Simulation summary

* La3FeGaS7 in P63, spins ferromagnetic: HSE (remark: doubtful: a missing or small moment may come from starting with too little spin, or none) net magnetic moment 0.00 μB per atom
* PtCo3Pd in Imm2, on the lattice of FeCo3Pd: r²SCAN net magnetic moment 1.27 μB per atom